Compound, Space group, Method, Remark, Energy of mixing from Cr3Si and Mo3Si in the Pm-3n structure [meV/atom]
Mo3Cr3Si2, No. 155, PBEsol, doubtful: it includes the strain energy of another functional's geometry, 42.29